Simulation summary

ZrC (Fm-3m), dissolved In, rich limits set by the pure elements or spontaneous vacancies, ignoring other compounds / RPBE on r²SCAN geometries (remark: the same calculation in r2SCAN missed its lab check) / equilibrium activation energy Q for diffusion via C vacancies in the Zr-rich limit, measured from its lowest-energy site: 3.04 eV / Q (V_C mechanism, equilibrium, C-rich, from the most stable site): 5.42 eV